Simulation summary

Compound, Space group, System, Theory, Mean linear thermal expansion coefficient from 300 to 1600 K by molecular dynamics with a universal interatomic potential [10⁻⁶/K]
ZrTi4N6, "Cmcm, #63", temperature: 1600, "PET-MAD, by classical dynamics", 10.7